First-principles data

Crystal, Symmetry, Method, Rigidity modulus [GPa], Young's modulus [GPa]
hexagonal Tl2Te, No. 194, r²SCAN+rVV10, 10, 25
monoclinic Ga3InTe4, No. 10, r²SCAN+rVV10, 12, 32